PBEsol+SOC run on FeC2N2SeS (Cm, no. 8) (remark: not the ground state; doubtful: it includes the strain energy of another functional's geometry) finished: ΔE_mix vs. C2/m FeC2N2S2 and C2/m FeC2N2Se2 = 1.598 meV per atom